Q: What does HSE03+SOC give for BaPt2Al2 [P4/nmm, No. 129]?
A: The density of electronic states g(E) within roughly 0.2 eV on either side of the Fermi level is 0.509 states/eV per atom.

Q: What does optPBE-vdW give for a (100) film of TlCu3Se2 (about 14 Å thick, with Te for the outermost Se)?
A: The density of electronic states g(E) within roughly 0.2 eV on either side of the Fermi level is 0.223 states/eV per atom.

Q: What does r²SCAN+rVV10 give for the (110) surface of MgV2Rh3 [P4/mmm] (8.0 Å film) (remark: doubtful)?
A: The density of electronic states g(E) within roughly 0.2 eV on either side of the Fermi level is 0.881 states/eV per atom.

Task: estimate the r²SCAN result for the (001) surface of Zr2AuC [Cmcm] (9.3 Å film).
Answer: density of electronic states g(E) within roughly 0.2 eV on either side of the Fermi level 0.719 states/eV per atom

Task: estimate the optB86b-vdW result for the (010) face of Ru4Ni [Immm, No. 71] (3.7 Å thick).
Answer: density of electronic states g(E) within roughly 0.2 eV on either side of the Fermi level 1.833 states/eV per atom

Q: What does GGA-PBEsol give for the (101) face of Nb4NiAs [P4/mcc, No. 124] (3.9 Å thick)?
A: The density of electronic states g(E) within roughly 0.2 eV on either side of the Fermi level is 0.977 states/eV per atom.

Q: What does HSE give for the (110) surface of ZrIrCoZn [F-43m] (6.5 Å film)?
A: The density of electronic states g(E) within roughly 0.2 eV on either side of the Fermi level is 0.494 states/eV per atom.

Task: estimate the HISS result for the (11-20) surface of MgSc2Pd4Sn [R-3m] (6.8 Å film).
Answer: density of electronic states g(E) within roughly 0.2 eV on either side of the Fermi level 0.368 states/eV per atom

Q: What does MS-PBEl give for the (110) face of ordered W0.5Mo0.5Si [P4mm, No. 99] (13.4 Å thick)?
A: The density of electronic states g(E) within roughly 0.2 eV on either side of the Fermi level is 0.429 states/eV per atom.

Q: What does r²SCAN give for KCuFCl2 [I4/mcm]?
A: The density of electronic states g(E) within roughly 0.2 eV on either side of the Fermi level is 0.220 states/eV per atom.

Task: estimate the r²SCAN result for the (100) surface of AgSn4Sb5 [I4/mmm] (8.5 Å film).
Answer: density of electronic states g(E) within roughly 0.2 eV on either side of the Fermi level 0.266 states/eV per atom

Q: What does r²SCAN give for the (101) face of Rh4CuAl5 [P4/mmm, No. 123] (11.6 Å thick)?
A: The density of electronic states g(E) within roughly 0.2 eV on either side of the Fermi level is 0.386 states/eV per atom.

Q: What does HSE give for Ta2WN3 [P-6m2]?
A: The density of electronic states g(E) within roughly 0.2 eV on either side of the Fermi level is 0.310 states/eV per atom.

Task: estimate the r²SCAN result for Ni2AgCu5 [Pmm2].
Answer: density of electronic states g(E) within roughly 0.2 eV on either side of the Fermi level 0.491 states/eV per atom

Q: What does r²SCAN give for Cu4Zn3Al2 [P-3m1, No. 164]?
A: The density of electronic states g(E) within roughly 0.2 eV on either side of the Fermi level is 0.160 states/eV per atom.

Task: estimate the optPBE-vdW result for the (100) face of Ni6GeTe2 [I4mm, No. 107] (7.4 Å thick).
Answer: density of electronic states g(E) within roughly 0.2 eV on either side of the Fermi level 0.860 states/eV per atom

Q: What does HSEsol give for the (001) face of Ca2RhN2 [I4/mmm, No. 139] (6.1 Å thick)?
A: The density of electronic states g(E) within roughly 0.2 eV on either side of the Fermi level is 0.589 states/eV per atom.

Q: What does GGA-PBEsol give for the (001) face of Mg2YGa4 [C2/c, No. 15] (5.7 Å thick)?
A: The density of electronic states g(E) within roughly 0.2 eV on either side of the Fermi level is 0.446 states/eV per atom.

Task: estimate the r²SCAN result for the (001) face of Hf2CoN2 [I4/mmm, No. 139] (5.8 Å thick).
Answer: density of electronic states g(E) within roughly 0.2 eV on either side of the Fermi level 0.223 states/eV per atom and max. atomic spin moment ms 1.127 μB

Q: What does MGGAC give for the (100) face of ordered Zr0.75Ti0.25N [I4/mmm, No. 139] (11.2 Å thick)?
A: The density of electronic states g(E) within roughly 0.2 eV on either side of the Fermi level is 0.382 states/eV per atom.

Task: estimate the GGA-PBEsol result for the (100) face of NiAgCu5 [I4mm, No. 107] (3.9 Å thick).
Answer: density of electronic states g(E) within roughly 0.2 eV on either side of the Fermi level 0.573 states/eV per atom, electron spin polarization in an energy window around EF -33.03 % and max. atomic spin moment ms 0.642 μB

Task: estimate the HSE result for the (110) surface of Mg2La3In4 [C2/m] (9.0 Å film).
Answer: density of electronic states g(E) within roughly 0.2 eV on either side of the Fermi level 0.431 states/eV per atom

Task: estimate the vdW-DF-cx result for Ag2Cu3 [R-3m].
Answer: density of electronic states g(E) within roughly 0.2 eV on either side of the Fermi level 0.283 states/eV per atom

Task: estimate the optPBE-vdW result for the (10-10) surface of Y3PtIn3Sn2 [P-62m] (13.0 Å film).
Answer: density of electronic states g(E) within roughly 0.2 eV on either side of the Fermi level 0.386 states/eV per atom